Task: estimate the r²SCAN result for Ba3Y2WO9 [Immm].
Answer: gap slope with pressure -29.5 meV/GPa, theoretical gap slope with log volume 3.90 eV, theoretical least direct gap slope with log volume 3.93 eV and hydrostatic bulk modulus 132 GPa